Simulation summary

## Sn5Mg (P-62m), +2.25% strain applied along the [0001] axis
DFT (PBEsol) results
remark: without LO-TO splitting
ω_max(Γ): 149 cm⁻¹

## Cu4SrAs2 (R-3m)
r2SCAN meta-GGA results
remark: without LO-TO splitting
ω_max(Γ): 202 cm⁻¹

## dinickel boride (Ni2B) (I4/mcm), +1.2% strain applied along the [001] axis
PET-OMAD-S (machine-learned potential) results
remark: without LO-TO splitting
ω_max(Γ): 494 cm⁻¹

## ZnYNS (R-3m)
r2SCAN+D3(BJ) results
remark: without LO-TO splitting
ω_max(Γ): 474 cm⁻¹